DFT results

Task: estimate the r2SCAN ΔSCF on r2SCAN+rVV10 geometries result for a C atom (in a molecule with no bond to the surface; bonded to 2 H, N and C; one of 8 alike) of intact adsorbed Hf(NEt2)4 on NH$_2$/NH-terminated β-Si$_3$N$_4$(0001) with 6.0 NH$_2$ nm⁻² and 6.0 NH nm⁻² (adsorbed at an areal density of 0.67/nm²) (remark: not checked against measurements).
Answer: core-level C 1s binding-energy shift (relative to C bonded to 2 H, N and C in gaseous Hf(NEt2)4, a mean over 8 such atoms) -0.97 eV, initial-state part of the C 1s shift (relative to C bonded to 2 H, N and C in gaseous Hf(NEt2)4, a mean over 8 such atoms) -0.16 eV and final-state (screening) part of the C 1s shift (relative to C bonded to 2 H, N and C in gaseous Hf(NEt2)4, a mean over 8 such atoms) -0.81 eV